We ran HSE06 on Ga-vacancy defect near the interface of a pseudomorphically strained Al$_{0.5}$Ga$_{0.5}$N epilayer on GaN(0001) (interface 1: Ga-polar GaN(0001) against Al$_{0.5}$Ga$_{0.5}$N, site 3.6 Å into GaN with 4 N neighbours) (remark: one site in one model; a metastable level; the defect moves or rebonds away from this site; this method missed its lab check) and found that its vertical transition level relative to the valence band maximum of GaN, q = +3 → +2 is 2.17 eV, its reorganisation energy released in charge state +2 after vertical charge transition from +3 is 1.24 eV, its vertical transition level relative to the valence band maximum of GaN, q = +2 → +3 is -0.20 eV, its reorganisation energy released in charge state +3 after vertical charge transition from +2 is 1.13 eV and its mass-weighted distortion ΔQ (+3/+2) is 8.0 amu^½ Å.
When an N vacancy close to the Si$_3$N$_4$/GaN interface for the two polar orientations of GaN (2.2 Å inside the a-Si$_3$N$_4$ layer, measured from interface 2 with the N-face (000$\bar{1}$) of GaN, site bonded to 3 Si atoms) is calculated with HSE06 (remark: one site in one model; one charge is only metastable; not converged with the cell's size; this method missed its lab check), the vertical transition level relative to the valence band maximum of GaN, q = 0 → +1 is 1.97 eV, the reorganisation energy released in charge state +1 after vertical charge transition from 0 is 1.43 eV and the mass-weighted distortion ΔQ (+1/0) is 2.9 amu^½ Å.